First-principles data

Calculations on an ordered monolayer of the amine C8H19N (R-NH2 → RNH2*, R = octyl) on pristine (001) facet of monoclinic-phase ZrO₂ with optB88-vdW on rev-vdW-DF2 geometries (remark: not checked against measurements; the surface may rebuild to a lower form; a small difference, which magnifies errors; at one density or more, includes a rearrangement of the surface) yield a grafting energy per additional molecule between grafting densities of 2.48 and 3.73 nm⁻² (negative = favourable) of -2.2 eV. With optB88-vdW on rev-vdW-DF2 geometries, we obtain for an ordered monolayer of the phosphonic acid C7H9O3P (R-PO(OH)2 → RPO3H* + ½ H2, R = benzyl) on adsorbate-free Ni(111) surface (remark: not checked against measurements; a small difference, which magnifies errors) a grafting energy per additional molecule between grafting densities of 3.21 and 3.85 nm⁻² (negative = favourable) of -1.9 eV and a grafting energy per additional molecule between grafting densities of 3.85 and 4.81 nm⁻² (negative = favourable) of -1.9 eV. Calculations on an ordered monolayer of the sulfonic acid C6H6O3S (R-SO3H → RSO3* + ½ H2, R = phenyl) on adsorbate-free Au(111) surface with r²SCAN+rVV10 on rev-vdW-DF2 geometries (remark: not checked against measurements; without the herringbone reconstruction; a small difference, which magnifies errors) yield a grafting energy per additional molecule between grafting densities of 3.43 and 3.92 nm⁻² (negative = favourable) of -1.1 eV and a grafting energy per additional molecule between grafting densities of 3.92 and 4.58 nm⁻² (negative = favourable) of -1.5 eV. Calculations on an ordered monolayer of the alkene C14H28 (Si-H* + R-CH=CH2 → Si-CH2CH2R*, R = dodecyl) on H-terminated Si(110) (one H per surface Si atom) with rev-vdW-DF2 (remark: not checked against measurements; a small difference, which magnifies errors) yield a grafting energy per additional molecule between grafting densities of 3.19 and 4.79 nm⁻² (negative = favourable) of -2.3 eV. With rev-vdW-DF2, we obtain for an ordered monolayer of the phosphonic acid C12H24F3O3P (R-PO(OH)2 → RPO3H* + H*, R = 12,12,12-trifluorododecyl, H* on a surface anion) on bare AlN(10-10) (remark: not checked against measurements; a small difference, which magnifies errors; at one density or more, protons moved, so the layer isn't quite the equation's product) a grafting energy per additional molecule between grafting densities of 2.59 and 3.24 nm⁻² (negative = favourable) of -8.2 eV. Calculations on an ordered monolayer of the thiol C11H24S (R-SH → RS* + ½ H2, R = undecyl) on pristine NiAl(110) with r²SCAN+rVV10 on rev-vdW-DF2 geometries (remark: not checked against measurements; a small difference, which magnifies errors) yield a grafting energy per additional molecule between grafting densities of 3.46 and 4.33 nm⁻² (negative = favourable) of -1.8 eV. With optB88-vdW on rev-vdW-DF2 geometries, we obtain for an ordered monolayer of the carboxylic acid C19H38O2 (R-COOH → RCOO* + H*, R = octadecyl, H* on a surface anion) on pristine (110) surface of rutile TiO₂ (remark: not checked against measurements; sensitive to the slab's thickness; a small difference, which magnifies errors) a grafting energy per additional molecule between grafting densities of 2.61 and 3.49 nm⁻² (negative = favourable) of -3.6 eV. Calculations on an ordered monolayer of the thiol C10H5F17S (R-SH → RS* + H*, R = 1H,1H,2H,2H-perfluorodecyl, H* on a surface anion) on pristine (11̄02) face of the α polymorph of Al₂O₃ with r²SCAN+rVV10 on rev-vdW-DF2 geometries (remark: not checked against measurements; a small difference, which magnifies errors) yield a grafting energy per additional molecule between grafting densities of 2.05 and 2.74 nm⁻² (negative = favourable) of -2.1 eV and a grafting energy per additional molecule between grafting densities of 2.74 and 3.08 nm⁻² (negative = favourable) of -1.0 eV. Calculations on an ordered monolayer of the thiol C11H24OS (R-SH → RS* + ½ H2, R = 11-hydroxyundecyl) on bare Pt(111) with rev-vdW-DF2 (remark: not checked against measurements; a small difference, which magnifies errors) yield a grafting energy per additional molecule between grafting densities of 3.75 and 4.28 nm⁻² (negative = favourable) of -2.2 eV and a grafting energy per additional molecule between grafting densities of 4.28 and 5.00 nm⁻² (negative = favourable) of -1.3 eV. With BEEF-vdW on rev-vdW-DF2 geometries, we obtain for an ordered monolayer of the carboxylic acid C19H38O2 (R-COOH → RCOO* + H*, R = octadecyl, H* on a surface anion) on adsorbate-free β-phase Ga₂O₃(010) (remark: not checked against measurements; the uncoated surface has a lower, rebuilt form; a small difference, which magnifies errors) a grafting energy per additional molecule between grafting densities of 1.46 and 2.91 nm⁻² (negative = favourable) of -2.9 eV and a grafting energy per additional molecule between grafting densities of 2.91 and 4.37 nm⁻² (negative = favourable) of -3.1 eV. With optB88-vdW on rev-vdW-DF2 geometries, we obtain for an ordered monolayer of the phosphonic acid C10H6F17O3P (R-PO(OH)2 → RPO3H* + H*, R = 1H,1H,2H,2H-perfluorodecyl, H* on a surface anion) on pristine (110) surface of rutile SnO₂ (remark: not checked against measurements; sensitive to the slab's thickness; a small difference, which magnifies errors; at one density or more, a proton has passed between the heads, so the equation gives their average form; at one density or more, protons moved, so the layer isn't quite the equation's product) a grafting energy per additional molecule between grafting densities of 2.33 and 3.11 nm⁻² (negative = favourable) of -2.5 eV. With rev-vdW-DF2, we obtain for an ordered monolayer of the carboxylic acid C12H22O2 (R-COOH → RCOO* + ½ H2, R = undec-10-enyl) on adsorbate-free Al(111) surface (remark: not checked against measurements; a thicker slab binds a little more weakly; a small difference, which magnifies errors) a grafting energy per additional molecule between grafting densities of 3.63 and 4.15 nm⁻² (negative = favourable) of -2.6 eV and a grafting energy per additional molecule between grafting densities of 4.15 and 4.84 nm⁻² (negative = favourable) of -2.4 eV. Calculations on an ordered monolayer of the carboxylic acid C13H23F3O2 (R-COOH → RCOO* + ½ H2, R = 12,12,12-trifluorododecyl) on pristine TiN(100) with rev-vdW-DF2 (remark: not checked against measurements; a small difference, which magnifies errors) yield a grafting energy per additional molecule between grafting densities of 3.20 and 3.74 nm⁻² (negative = favourable) of -3.4 eV and a grafting energy per additional molecule between grafting densities of 3.74 and 4.48 nm⁻² (negative = favourable) of -3.6 eV. Calculations on an ordered monolayer of the thiol C7H8S (R-SH → RS* + H*, R = benzyl, H* on a surface anion) on pristine GaN(101̄0) with optB88-vdW on rev-vdW-DF2 geometries (remark: not checked against measurements; a small difference, which magnifies errors) yield a grafting energy per additional molecule between grafting densities of 2.43 and 3.04 nm⁻² (negative = favourable) of -2.9 eV and a grafting energy per additional molecule between grafting densities of 3.04 and 4.06 nm⁻² (negative = favourable) of -3.4 eV. With r²SCAN+rVV10 on rev-vdW-DF2 geometries, we obtain for an ordered monolayer of the thiol C6HF5S (R-SH → RS* + H*, R = pentafluorophenyl, H* on a surface anion) on adsorbate-free wurtzite-structure ZnO(101̄0) (remark: not checked against measurements; a small difference, which magnifies errors) a grafting energy per additional molecule between grafting densities of 2.39 and 2.98 nm⁻² (negative = favourable) of -2.6 eV and a grafting energy per additional molecule between grafting densities of 2.98 and 3.98 nm⁻² (negative = favourable) of -2.1 eV. Calculations on an ordered monolayer of the carboxylic acid C5H10O2 (R-COOH → RCOO* + H*, R = butyl, H* on a surface anion) on bare tetragonal SrTiO3(001), SrO-ended with BEEF-vdW on rev-vdW-DF2 geometries (remark: not checked against measurements; a small difference, which magnifies errors) yield a grafting energy per additional molecule between grafting densities of 3.30 and 4.95 nm⁻² (negative = favourable) of -1.5 eV.